Calculated properties

| Crystal | Space group | Case | Theory | Remark | Result |
|---|---|---|---|---|---|
| Ba₂PtGa | R3m | - | r2SCAN meta-GGA | - | N(E) within ~0.2 eV of EF 1.031 states/eV per atom |
| IrNiSe4 | C2/m | sheet, 1 layer | HSE06+D3(BJ) | - | N(E) within ~0.2 eV of EF 0.233 states/eV per atom |
| HfZrSbAs | P-6m2 | (11-20) surface, 9.7 Å film | HSE06 hybrid DFT | - | N(E) within ~0.2 eV of EF 0.331 states/eV per atom |
| (101̄1) MgNi₂In₄ surface | R3̄m | 3.7 Å thin film | HSE12s | doubtful | N(E) within ~0.2 eV of EF 0.471 states/eV per atom |
| (010) Ti₄W surface | P2₁/m | 9.1 Å thin film | DFT (PBEsol) | - | N(E) within ~0.2 eV of EF 1.622 states/eV per atom |
| (110) In₂SbSe surface | P4/mmm | 14.8 Å thin film | HSE06 hybrid DFT | - | N(E) within ~0.2 eV of EF 0.230 states/eV per atom |
| (001) ScFe₄P₂ surface | P4₂/mnm | 8.8 Å thin film | r2SCAN meta-GGA | - | N(E) within ~0.2 eV of EF 0.687 states/eV per atom; DOS spin polarization near EF -37.92 %; largest local magnetic moment (spin contribution) 2.651 μ_B |
| Ti3TaGa2C2 | P3m1 | - | DFT (PBEsol) | - | N(E) within ~0.2 eV of EF 0.374 states/eV per atom; isotropic shear modulus μ (Hill approximation) 119.5 GPa; Hill-averaged Young's modulus 289.2 GPa; C11 332.9 GPa; C12 82.69 GPa; C13 95.98 GPa |
| CaScSe2 | R-3m | (11-20) surface, 5.9 Å film | HSE06 hybrid DFT | - | N(E) within ~0.2 eV of EF 0.274 states/eV per atom |
| (001) Ni₃Bi₂Te₂ surface | C2/m | 11.5 Å thin film | DFT-LDA | - | N(E) within ~0.2 eV of EF 0.657 states/eV per atom |
| Pd | - | - | DFT-LDA | - | N(E) within ~0.2 eV of EF 2.269 states/eV per atom; mean carrier speed at the Fermi energy 2.900 10⁵ m/s |
| Fe₂Hf₃Si₄ | C2/m | - | r2SCAN meta-GGA | - | N(E) within ~0.2 eV of EF 0.430 states/eV per atom |
| HfVSe3Te | Cm | sheet, 1 layer | r2SCAN+D3(BJ) | - | N(E) within ~0.2 eV of EF 0.343 states/eV per atom; DOS spin polarization near EF 65.45 %; largest local magnetic moment (spin contribution) 1.606 μ_B |
| (110) Cr₅Ir surface | P4/mmm | 6.0 Å thin film | SOGGA | - | N(E) within ~0.2 eV of EF 1.332 states/eV per atom; largest local magnetic moment (spin contribution) 0.000 μ_B |
| (010) Ag₅In₂Sn₂ surface | P1̄ | 5.1 Å thin film | HISS | doubtful | N(E) within ~0.2 eV of EF 0.356 states/eV per atom |
| FeCo₂B | - | slab cut parallel to the (010) plane, about 10 Å thick, with palladium in place of the outermost cobalt | HSEsol | - | N(E) within ~0.2 eV of EF 0.156 states/eV per atom; DOS spin polarization near EF 45.13 %; largest local magnetic moment (spin contribution) 3.159 μ_B |
| (110) LiPdH surface | P4/mmm | 9.7 Å thin film | WC | - | N(E) within ~0.2 eV of EF 0.193 states/eV per atom |
| Ag₄CuIn | P4/mmm | - | r2SCAN meta-GGA | - | N(E) within ~0.2 eV of EF 0.274 states/eV per atom |
| (010) Ti₃Se surface | Cmcm | 14.1 Å thin film | DFT (PBEsol) | - | N(E) within ~0.2 eV of EF 1.122 states/eV per atom |
| WMoCr | P4/nmm | - | mBEEF | - | N(E) within ~0.2 eV of EF 0.553 states/eV per atom |
| (0001) VSn₂ surface | P6₂22 | 4.9 Å thin film | HSE12 | doubtful | N(E) within ~0.2 eV of EF 0.391 states/eV per atom |
| ThSe | - | slab cut parallel to the (110) plane, about 10 Å thick, with yttrium in place of the outermost thorium | DFT (PBEsol) | - | N(E) within ~0.2 eV of EF 0.739 states/eV per atom |
| (112̄0) ordered Hf₀.₅Zr₀.₅N surface | P6̄m2 | 4.7 Å thin film | optB88-vdW | - | N(E) within ~0.2 eV of EF 0.658 states/eV per atom |
| Pt3Ag | R-3m | (11-20) surface, 5.5 Å film | r2SCAN+SOC | - | N(E) within ~0.2 eV of EF 1.254 states/eV per atom |